crystal, space group, case, functional, result
As1 La5 Se4, "I4/mmm, #139", -, r²SCAN+rVV10, total magnetic moment per atom 0.00 μB/atom
Ir2 Pr1 Sb2, "P4/nmm, #129", -, r²SCAN, crystallographic density D_x 11.84 g/cc; energy above the convex hull of competing phases 30 meV per atom; DOS at the Fermi level 0.53 per eV per atom
B1 Na1 Pt3 (10-13), "P6/mmm, #191", -, PBEsol, surface energy σ 1.70 J m-2
Mg4TeSe3, R3m, (11-20) surface, r²SCAN+rVV10, surface energy σ 0.55 J m-2
Cu1 Se1 Te1 Y1 (1 1 0), "P2_1/c, #14", -, r²SCAN+rVV10, surface energy σ 0.63 J m-2
D019 WIr3 (20-21), -, -, PBEsol, vacuum work function 5.31 eV
SrCaAu2, Pmma, -, r²SCAN, enthalpy of formation -0.82 eV atom⁻¹
Ca2CuZn2P3, P63/mmc, -, r²SCANh, calculated E_g 0.95 eV
vanadium(V) oxide, "C2/m, #12", Ge replacing vanadium, "r²SCAN+rVV10, against HSE06's band edges", donor level below the CBM 1.85 eV; E_A − E_V 1.80 eV; depth ΔE of the deepest defect level from the closer of E_c and E_v 1.34 eV
C2 Si1 Zr4, "Cmcm, #63", -, r²SCAN, shear modulus μ 103 GPa; Young's modulus E 256 GPa
Hf2SnSb3, P-4m2, -, r²SCAN+rVV10, total magnetic moment per atom 0.00 μB/atom
barium cobalt niobate, "P-3m1, #164", "neutral O vacancy, O-rich limit", r²SCAN, E_form 5.27 eV
Cd1 K2 O2, "Pbcn, #60", "neutral Cd vacancy, Cd-rich limit", r²SCAN, E_form 4.17 eV
Cd1 Mg1 P4 Si2, "I-4, #82", -, DD-r²SCANH with spin-orbit coupling, "DD-r²SCANH direct–fundamental gap difference E_g,dir − E_g 0.00 eV"
Cs3 Te3 Y1, "C2/m, #12", -, r²SCAN, bulk modulus B_0 12 GPa
Ca2ScGaO5, Ima2, -, HSE06, calculated direct band gap 4.51 eV
Cs1 Cu2 Lu3 Te6, "C2/m, #12", -, r²SCAN+rVV10, total magnetic moment per atom 0.00 μB/atom
Ga1 Rb3 Sb2, "Ibam, #72", -, HSE06 with spin-orbit coupling, minimum direct gap minus fundamental gap from HSE06 with spin-orbit coupling 0.01 eV; decrease in the HSE06 bandgap on including SOC 0.11 eV
Ge1 Ti2 Zr1 (0 1 0), "Cmcm, #63", -, the study of adsorption in HSE06 (starting from r²SCAN's structures), adsorption energy E_ads of H at the HSE06 level -0.545 eV
BaMn3O6, C2/m, (010) surface, RPBE, adsorption energy of OH calculated with the RPBE functional 0.47 eV; adsorption energy of OOH calculated with the RPBE functional 3.66 eV; RPBE adsorption energy difference (OH minus OOH) -3.192 eV
B2 Bi1 In1 O6, "C2, #5", element: B, "r²SCAN, with a core hole", average B 1s binding energy (core-hole method) 188.82 eV; largest B 1s core-level shift between any two sites 0.00 eV
C2 Pr2 S1, "C2/m, #12", -, r²SCAN+rVV10, enthalpy of formation -1.18 eV atom⁻¹
lanthanum tantalate, "C2/c, #15", -, r²SCAN, shear modulus μ 60 GPa; Young's modulus E 157 GPa
Hf3 Ru4 Ta1, "P4/mmm, #123", -, r²SCAN, enthalpy of formation -0.73 eV atom⁻¹
Ho2 Tl3 (1 2 1), "P4/m, #83", -, r²SCAN, vacuum work function 3.85 eV
Ag1 Cs1 Te3 Zr1, "Cmcm, #63", -, r²SCAN+rVV10, crystallographic density D_x 5.95 g/cc; energy above the convex hull of competing phases 29 meV per atom; E_coh 3.83 eV atom⁻¹
Gd2 Mo4 O15, "P-1, #2", -, r²SCAN+U, crystallographic density D_x 4.88 g/cc; energy above the convex hull of competing phases 1 meV per atom
potassium magnesium chloride, "Pnma, #62", -, r²SCAN, volume 24.1 A^3/atom
As4 Ce1 Fe4 Na1, "Cmmm, #65", -, r²SCAN, maximum local moment m_max 2.80 μB; saturation magnetization 0.00 T; abs(P(E_F)) 0.00 %; magnetic energy difference ΔE = E_other − E_FM (lowest-energy other order) -96 meV per magnetic atom
Ca1 O27 Sr26, "Fm-3m, #225", -, r²SCAN0, calculated E_g 5.86 eV
Au1 Nb6 Rh1 (2 2 1), "Pm-3, #200", -, r²SCAN, surface energy σ 2.54 J m-2
Hf4 N5 Y1, "I4/m, #87", -, r²SCAN, shear modulus μ 168 GPa; Young's modulus E 414 GPa